Computed values

## t-HfO2 (101) slab in vacuum (P42/nmc, 6 cation layers), 3.6 × 3.6 × 5.2 Å cell setting, adsorbate-free, 2 Hf-site Y dopant(s) and 1 vacant O site(s) per 45 Å² cell, dopants at mid-thickness
r²SCAN+rVV10 results
remark: not checked against measurements; the doped film is only metastable
⟨ECoN⟩ of Y: 7.3
average Y–ligand distance in the first coordination shell: 2.311 Å
mean Y Bader charge: 2.25 e
shortest Y–Y distance: 3.52 Å
shortest Y–V_O distance: 4.07 Å
change in bond vectors far from the dopant atoms (mean): 0.13 Å

## free-standing (001) slab of polar orthorhombic (Pca21) Hf0.5Zr0.5O2 with 6 cation layers, polar axis c, Hf and Zr in alternate planes, 1×2 cell, with 2 × (OH⁻ added on the positive face and H⁺ added on the negative face), doped with 2 Y for Hf and 1 O vacancy per 53 Å² cell, dopants in the middle layers
r²SCAN+rVV10 results
remark: not checked against measurements; the doped film is only metastable; includes a lasting rearrangement of the host
⟨ECoN⟩ of Y: 5.95
average Y–ligand distance in the first coordination shell: 2.240 Å
mean Y Bader charge: 2.23 e
shortest Y–Y distance: 3.53 Å
shortest Y–V_O distance: 4.10 Å
change in bond vectors far from the dopant atoms (mean): 0.13 Å

## t-ZrO2 (101) slab in vacuum (P42/nmc, 6 cation layers), indexing cell: 3.6 × 3.6 × 5.2 Å, surfaces: bare, defects per 45 Å² cell: 2 Y_Zr and 1 V_O, dopant position: outermost cation layer
r²SCAN+rVV10 results
remark: not checked against measurements
⟨ECoN⟩ of Y: 6.2
average Y–ligand distance in the first coordination shell: 2.300 Å
mean Y Bader charge: 2.25 e
shortest Y–Y distance: 3.63 Å
shortest Y–V_O distance: 2.21 Å
change in bond vectors far from the dopant atoms (mean): 0.03 Å